compound; system; functional; remark; result
bare, unpassivated (100) TiN; "C atom (bonded to 2 H and 2 C; one of 2 alike) of intact adsorbed BuOH, coverage 0.86 per nm²"; PBEsol ΔSCF on r2SCAN+rVV10 geometries; "its lab check passed, but had no case like this; the hole is probably overscreened in this small cell"; EB(C 1s) (EF = 0, calibrated to one experimental line) 286.35 eV
α-cristobalite SiO2(101) with 4.9 single silanols per nm²; "C atom (in C10H24MoN3; bonded to 3 H and N; one of 2 alike) of the adsorbed product of the step O-H* + Mo(NtBu)2(NMe2)2 → O-Mo(NtBu)2(NMe2)* + HNMe2, coverage 0.61 per nm²"; PBEsol ΔSCF on r2SCAN+rVV10 geometries; "its lab check passed, but had no case like this; the product may have lower forms"; binding energy Eb of the carbon 1s level with respect to the vacuum level of the surface without adsorbates (calibrated to one measured line) 291.18 eV
Ru(0001), with a quarter layer of O in hcp hollows (2×2); "C atom (bonded to H, 2 C and Hf; one of 10 alike) of intact adsorbed HfCp2Me2, coverage 0.99 per nm²"; PBEsol ΔSCF on r2SCAN+rVV10 geometries; "its lab check passed, but had no case like this; at best metastable, as a reacted form is lower; the hole is probably overscreened in this small cell"; EB(C 1s) (EF = 0, calibrated to one experimental line) 285.28 eV
hydroxylated monoclinic HfO2(-111), with 2.3 terminal OH and 2.3 bridging OH per nm²; "C atom (bonded to 2 H, N and C; one of 3 alike) of intact adsorbed NEt3, coverage 0.76 per nm²"; HSE06 ΔSCF on r2SCAN+rVV10 geometries; its lab check passed, but had no case like this; binding energy Eb of the carbon 1s level with respect to the vacuum level of the surface without adsorbates (calibrated to one measured line) 290.63 eV
bare NiSi(010), in the setting Pnma, whose b is the shortest axis; "C atom (in CF; bonded to F, and to 2 Si and Ni of the surface) of reacted CF2 (split into CF (on Ni and Si) and F (on Si)), coverage 0.89 per nm²"; r2SCAN ΔSCF on r2SCAN+rVV10 geometries; "its lab check passed, but had no case like this; the thin slab distorts; the surface is metastable, as it has a lower form; other products may be lower"; EB(C 1s) (EF = 0, calibrated to one experimental line) 284.29 eV
bare Ir(111); C atom (bonded to H and 2 C, and to Ir of the surface) of intact adsorbed acetylacetone (enol), coverage 0.98 per nm²; RPBE ΔSCF on r2SCAN+rVV10 geometries; its lab check passed, but had no case like this; EB(C 1s) (EF = 0, calibrated to one experimental line) 284.22 eV
gaseous (1,5-cyclooctadiene)(ethylcyclopentadienyl)iridium (Ir(EtCp)(cod)); C atom (bonded to 3 C and Ir), isolated molecule; r2SCAN ΔSCF on r2SCAN+rVV10 geometries; its lab check passed, but lacked some of these elements; "C 1s core ionization energy (vacuum-level reference, calibrated using one measured peak) 290.18 eV; shift in C 1s core ionisation energy relative to carbon attached to 4 H in CH4 gas -0.66 eV; C 1s BE shift, initial-state part (reference: C bonded to 4 H in gas-phase CH4) 1.32 eV; core-hole screening part of the C 1s CLS relative to C coordinated to 4 H in an isolated CH4 molecule -1.98 eV"
bare Cu(111); C atom (bonded to 3 H and Si) of intact adsorbed SiH3Me, coverage 1.14 per nm²; PBEsol ΔSCF on r2SCAN+rVV10 geometries; its lab check passed, but had no case like this; EB(C 1s) (EF = 0, calibrated to one experimental line) 284.01 eV
clean Rh(111); C atom (bonded to O and 2 C, and to Rh of the surface) of intact adsorbed acetone, coverage 1.01 per nm²; PBEsol ΔSCF on r2SCAN+rVV10 geometries; -; EB(C 1s) (EF = 0, calibrated to one experimental line) 284.99 eV
bare, unpassivated (110) RuAl; "C atom (in CO; bonded to O, and to 2 Ru and Al of the surface) of reacted Mo(CO)6 (split into C5MoO5 (on Al and Ru) and CO (on Al and Ru)), coverage 1.00 per nm²"; PBEsol ΔSCF on r2SCAN+rVV10 geometries; "its lab check passed, but had no case like this; other products may be lower"; EB(C 1s) (EF = 0, calibrated to one experimental line) 285.63 eV
amorphous Al2O3 with 7.2 OH per nm²; C atom (bonded to 3 H and C) of intact adsorbed RuCpEt(CO)2, coverage 0.90 per nm²; r2SCAN ΔSCF on r2SCAN+rVV10 geometries; "its lab check passed, but had no case like this; one small patch, and a learned potential made the glass; the surface is metastable, as it has a lower form"; binding energy Eb of the carbon 1s level with respect to the vacuum level of the surface without adsorbates (calibrated to one measured line) 289.85 eV
adsorbate-free Si(100) with buckled Si-Si dimers in a p(2×2) arrangement; "C atom (in C4F6, which has no bond to the surface; bonded to 2 F and 2 C; one of 2 alike) of reacted octafluorocyclobutane (split into C4F6 (with no bond to the surface) and 2 × F (on Si)), coverage 0.85 per nm²"; r2SCAN ΔSCF on r2SCAN+rVV10 geometries; "its lab check passed, but had no case like this; other products may be lower"; binding energy Eb of the carbon 1s level with respect to the vacuum level of the surface without adsorbates (calibrated to one measured line) 295.90 eV
bare, unpassivated (10-10) AlN; "C atom (bonded to H and 2 C; one of 5 alike) of intact adsorbed MgCp2, coverage 1.08 per nm²"; HSE06 ΔSCF on r2SCAN+rVV10 geometries; "its lab check passed, but had no case like this; partly dissociated, with a bond stretched by over 18%"; binding energy Eb of the carbon 1s level with respect to the vacuum level of the surface without adsorbates (calibrated to one measured line) 289.55 eV
bare a-InGaZnO4 surface; C atom (bonded to 2 O and C) of intact adsorbed acetic acid, coverage 0.86 per nm²; HSE06 ΔSCF on r2SCAN+rVV10 geometries; "its lab check passed, but had no case like this; one small patch, and a learned potential made the glass; at best metastable, as a reacted form is lower; less sure, as electrons probably drifted into a level that the hole pulls down"; binding energy Eb of the carbon 1s level with respect to the vacuum level of the surface without adsorbates (calibrated to one measured line) 295.12 eV
Mo(110), with half a layer of O in threefold hollows (2×1); "C atom (bonded to H and 2 C; one of 2 alike) of intact adsorbed thiophene, coverage 0.89 per nm²"; RPBE ΔSCF on r2SCAN+rVV10 geometries; its lab check passed, but had no case like this; EB(C 1s) (EF = 0, calibrated to one experimental line) 284.43 eV
bare monoclinic ZrO2(-111); C atom (bonded to 3 H and C) of intact adsorbed EtSH, coverage 0.75 per nm²; r2SCAN ΔSCF on r2SCAN+rVV10 geometries; its lab check passed, but had no case like this; binding energy Eb of the carbon 1s level with respect to the vacuum level of the surface without adsorbates (calibrated to one measured line) 290.16 eV
bare cubic TaN(100), distorted; C atom (bonded to 2 C and O, and to Ta of the surface) of intact adsorbed acetylacetone (enol), coverage 0.65 per nm²; RPBE ΔSCF on r2SCAN+rVV10 geometries; "its lab check passed, but had no case like this; the thin slab distorts; the surface is metastable, as it has a lower form; the slab is probably too thin, so it may be 0.4 eV off; at best metastable, as a reacted form is lower"; EB(C 1s) (EF = 0, calibrated to one experimental line) 285.72 eV
gaseous bis(ethylcyclopentadienyl)ruthenium (Ru(EtCp)2); "C atom (bonded to H, 2 C and Ru; the lower in binding energy of 2 such; one of 4 alike), isolated molecule"; RPBE ΔSCF on r2SCAN+rVV10 geometries; its lab check passed, but lacked some of these elements; "C 1s core ionization energy (vacuum-level reference, calibrated using one measured peak) 289.69 eV; shift in C 1s core ionisation energy relative to carbon attached to 4 H in CH4 gas -1.15 eV"
bare MgO(100); C atom (bonded to 2 O, and to O of the surface) of intact adsorbed CO2, coverage 0.71 per nm²; r2SCAN ΔSCF on r2SCAN+rVV10 geometries; less sure, as electrons probably drifted into a level that the hole pulls down; binding energy Eb of the carbon 1s level with respect to the vacuum level of the surface without adsorbates (calibrated to one measured line) 293.84 eV
β-Si3N4(0001) surface with 6.0 NH2 and 6.0 NH groups per nm²; "C atom (in C4H12NSi; bonded to 3 H and C; one of 2 alike) of the adsorbed product of the step N-H* + SiH2(NEt2)2 → N-SiH2(NEt2)* + HNEt2, coverage 0.67 per nm²"; r2SCAN ΔSCF on r2SCAN+rVV10 geometries; "its lab check passed, but had no case like this; the product may have lower forms"; binding energy Eb of the carbon 1s level with respect to the vacuum level of the surface without adsorbates (calibrated to one measured line) 289.32 eV
clean Co(0001); "C atom (bonded to O and Mo, and to 3 Co of the surface; one of 2 alike) of intact adsorbed Mo(CO)6, coverage 1.19 per nm²"; PBEsol ΔSCF on r2SCAN+rVV10 geometries; "its lab check passed, but had no case like this; at best metastable, as a reacted form is lower"; EB(C 1s) (EF = 0, calibrated to one experimental line) 285.38 eV
gaseous isobutane; C atom (bonded to H and 3 C), isolated molecule; RPBE ΔSCF on r2SCAN+rVV10 geometries; -; "C 1s core ionization energy (vacuum-level reference, calibrated using one measured peak) 290.63 eV; shift in C 1s core ionisation energy relative to carbon attached to 4 H in CH4 gas -0.21 eV"